DFT-LDA run on Y2ScAlO6 (010) surface (space group P2_1/c, no. 14), 11.1 Å thick film finished: electron affinity = 2.87 eV
GGA-PBEsol run on CdHg2SeO6 (001) surface (space group P-1, no. 2), 13.9 Å thick film finished: electron affinity = 6.10 eV
r²SCAN+D3(BJ) run on KMgSbCl6 (11-20) surface (space group P312, no. 149), 13.4 Å thick film finished: electron affinity = 3.40 eV
r²SCAN run on RhClI2, iodine-site selenium in a sheet, 1 out of 16 finished: electron affinity = 5.18 eV
HSE06+D3(BJ) run on SbSeCl (space group P2_1/m, no. 11), ultrathin sheet, 2-layer stack finished: electron affinity = 4.84 eV
HSE run on HfSn4S9Se, neutral S vacancy (site 2 of 9) in a sheet, 30-atom cell finished: electron affinity = 4.97 eV
vdW-DF2 run on AcCuF6 (11-20) surface (space group R-3m, no. 166), 10.7 Å thick film finished: electron affinity = 8.39 eV
r²SCAN+D4 run on CdZn2Se3 (010) surface (space group Cc, no. 9), 18.4 Å thick film finished: electron affinity = 4.07 eV